Within r2SCAN+rVV10, one K atom on free-standing graphene with a divacancy (where it lands) (remark: this method missed its lab check) is found to have an atom–sheet distance, measured from the sheet's mid-plane of 2.34 Å.

atomic krypton (one atom) on a free-standing pristine two-layer sheet of hexagonal SiO₂ (in its physisorption well) was studied in r2SCAN+rVV10, where its distance along the surface normal from the sheet mid-plane equals 4.65 Å, its atoms-in-molecules (Bader) charge of the krypton atom equals 0.01 e, its distance from the guest Kr to the nearest O atom in the sheet equals 3.62 Å, its maximum atomic displacement in the sheet equals 0.02 Å and its total spin moment M_s equals 0.00 μ_B.

Within r2SCAN+rVV10, single K atom on freestanding 1H-WSe₂ monolayer with an Se divacancy formed by removing the top and bottom Se atoms of one column (at the transition state for passing through) (remark: the top is a crossing of two electronic states; the highest hop lies on one face, not in the crossing) is found to have an atom–sheet distance, measured from the sheet's mid-plane of 2.27 Å, an electrons lost by K according to Bader charge analysis of 0.84 e, a K magnetic moment (Hirshfeld) of 0.00 μ_B, a total magnetization of 1 μ_B, a d_min(K–Se) of 3.41 Å and a d_min(K–W) of 3.65 Å.

single Y atom on freestanding 1H-MoTe₂ monolayer with an Te divacancy formed by removing the top and bottom Te atoms of one column (at its deepest site) was studied in r2SCAN+rVV10, where its atom–sheet distance, measured from the sheet's mid-plane equals 0.00 Å, its electrons lost by Y according to Bader charge analysis equals 1.51 e, its Y magnetic moment (Hirshfeld) equals 0.17 μ_B, its total magnetization equals 1 μ_B, its d_min(Y–Mo) equals 2.77 Å and its d_min(Y–Te) equals 3.18 Å.

Sr single atom on pristine 1T-phase PtSe₂ monolayer, free-standing (at the transition state for passing through) was studied in r2SCAN+rVV10, where its atom–sheet distance, measured from the sheet's mid-plane equals 0.00 Å, its electrons lost by Sr according to Bader charge analysis equals 1.42 e, its Sr magnetic moment (Hirshfeld) equals 0.00 μ_B, its total magnetization equals 0 μ_B, its d_min(Sr–Pt) equals 2.76 Å and its d_min(Sr–Se) equals 2.96 Å.

Within r2SCAN+rVV10, single Pb atom on a freestanding hexagonal-phase SiO₂ bilayer, pristine (where it lands) (remark: this method missed its lab check) is found to have an atom–sheet distance, measured from the sheet's mid-plane of 4.96 Å.

one Au atom on defect-free freestanding single-layer 1H-TaS₂ (at the transition state for passing through) was studied in rev-vdW-DF2, where its atom–sheet distance, measured from the sheet's mid-plane equals 0.71 Å, its electrons lost by Au according to Bader charge analysis equals -0.12 e, its Au magnetic moment (Hirshfeld) equals 0.00 μ_B, its total magnetization equals 0 μ_B, its d_min(Au–S) equals 2.35 Å and its d_min(Au–Ta) equals 2.76 Å.

Within r2SCAN+rVV10, one Bi atom on free-standing graphene with a divacancy (where it lands) (remark: this method missed its lab check) is found to have an atom–sheet distance, measured from the sheet's mid-plane of 1.32 Å.

one S atom on free-standing monolayer h-BN with a divacancy (where it lands) was studied in r2SCAN+rVV10 (remark: bonds of the sheet break open), where its distance along the surface normal from the sheet mid-plane equals 0.31 Å, its atoms-in-molecules (Bader) charge of the sulfur atom equals -0.51 e, its magnetic moment in the PAW sphere of S equals 0.00 μB, its distance from the guest S to the nearest B atom in the sheet equals 1.88 Å, its distance from the guest S to the nearest N atom in the sheet equals 1.96 Å and its maximum atomic displacement in the sheet equals 0.45 Å.

an Cu adatom on free-standing bicrystalline graphene with a pentagon-heptagon tilt boundary, θ = 21.8° (at the transition state for passing through) was studied in r2SCAN+rVV10, where its atom–sheet distance, measured from the sheet's mid-plane equals 0.17 Å, its electrons lost by Cu according to Bader charge analysis equals 0.76 e, its Cu magnetic moment (Hirshfeld) equals 0.00 μ_B, its total magnetization equals 0 μ_B, its d_min(Cu–C) equals 1.68 Å and its structural deformation energy of the sheet equals 6.01 eV.

Within r2SCAN+rVV10, a single Pd atom on free-standing graphene with a V_C monovacancy, 6% biaxial tensile strain (where it lands) (remark: this method missed its lab check) is found to have an atom–sheet distance, measured from the sheet's mid-plane of 0.87 Å.

lone calcium adatom on suspended monolayer graphene with a single C vacancy whose 3 bordering atoms are all nitrogen substitutionals (at the transition state for passing through) was studied in r2SCAN+rVV10, where its atom–sheet distance, measured from the sheet's mid-plane equals 0.61 Å, its electrons lost by Ca according to Bader charge analysis equals 1.52 e, its Ca magnetic moment (Hirshfeld) equals 0.07 μ_B, its total magnetization equals 1 μ_B, its d_min(Ca–C) equals 2.22 Å and its d_min(Ca–N) equals 2.23 Å.

a single Ru atom on free-standing graphene with a V_C monovacancy, 6% biaxial tensile strain (where it lands) was studied in r2SCAN+rVV10 (remark: this method missed its lab check), where its atom–sheet distance, measured from the sheet's mid-plane equals 0.90 Å.

individual V atom on free-standing graphene with a pore-6 defect (six atoms of one ring removed), its 6 edge atoms each decorated with a single H (at the transition state for passing through) was studied in r2SCAN+rVV10, where its atom–sheet distance, measured from the sheet's mid-plane equals 0.68 Å, its electrons lost by V according to Bader charge analysis equals 1.27 e, its V magnetic moment (Hirshfeld) equals 2.47 μ_B, its total magnetization equals 3 μ_B, its d_min(V–H) equals 1.69 Å and its d_min(V–C) equals 2.00 Å.

Within r2SCAN+rVV10, one Bi atom on free-standing pristine monolayer 1T-HfSe2 (where it lands) (remark: this method missed its lab check) is found to have an atom–sheet distance, measured from the sheet's mid-plane of 4.16 Å.

Within r2SCAN+rVV10, one Ta atom on free-standing monolayer 1H-MoTe2 with one Mo vacancy (at the transition state for passing through) is found to have an atom–sheet distance, measured from the sheet's mid-plane of 2.20 Å, an electrons lost by Ta according to Bader charge analysis of 1.06 e, a Ta magnetic moment (Hirshfeld) of 1.62 μ_B, a total magnetization of 3 μ_B, a d_min(Ta–Te) of 2.58 Å and a structural deformation energy of the sheet of 1.44 eV.